When ZrFeZn4 [F-43m] is calculated with optB88-vdW, the theoretical largest gap near EF is 0.340 eV and the theoretical HOMO-LUMO gap is 0.340 eV.

When the (10-11) Ti2N surface [P-31m, No. 162] (6.5 Å slab) is calculated with r²SCAN, the E_surf is 2.4 J m⁻².

When the (100) surface of CaAg2Ga [Pnma] (11.6 Å film) is calculated with DFT-LDA (remark: doubtful), the DOS near EF (about ±0.2 eV) is 0.399 states/eV per atom.

We ran LAK on a neutral He interstitial in LaBSiO5 [P31] (24-atom cell, from the pure elements) (remark: doubtful: it includes the strain energy of another functional's geometry) and found that its defect formation energy is 1.0 eV.

When WPt8 [I4/mmm, No. 139] is calculated with HSE, the DOS near EF (about ±0.2 eV) is 0.662 states/eV per atom.

We ran GGA-PBEsol on a 2D form of AgP2VS6 (remark: not the ground state) and found that its DOS near EF (about ±0.4 eV) is 0.303 states/eV per atom, its spin polarization near the Fermi level is 20.25 % and its max. atomic spin moment ms is 1.148 Bohr magnetons.

When Cd substituting for Ag (site 1 of 3) in Sc6IrAg5 [Immm] (1 in 10) is calculated with GGA-PBEsol, the DOS near EF (about ±0.4 eV) is 0.829 states/eV per atom.

When the (11-20) Ti2VMoC4 surface [R3m, No. 160] (7.5 Å slab) is calculated with DFT-LDA, the DOS near EF (about ±0.2 eV) is 0.453 states/eV per atom.